crystal, system, theory, remark, result
Cl2 on clean RuAl(110), "coverage 1.00 per nm², reacted: split into 2 × Cl (on Al and Ru), 1 Cl-Cl bond opened", rev-vdW-DF2, -, shortest Cl(adsorbate)-Ru(surface) bond length 2.48 angstrom
"WOCl4 adsorbed on Ru(0001), with a quarter layer of O in hcp hollows (2×2)", "coverage 0.99 per nm², intact", r2SCAN+rVV10, "at best metastable, as a reacted form is lower in r2SCAN+rVV10", shortest Cl(adsorbate)-Ru(surface) bond length 2.45 angstrom; shortest O(adsorbate)-Ru(surface) bond length 2.20 angstrom; shortest W(adsorbate)-O(surface) bond length 2.02 angstrom; largest Δd(W-Cl) on adsorption 0.333 angstrom; largest Δd(W-O) on adsorption 0.074 angstrom
AlCl3 on clean RuO2(110), "not dissociated, surface concentration 0.85E14 cm-2", rev-vdW-DF2, -, shortest Cl(adsorbate)-Ru(surface) bond length 2.38 angstrom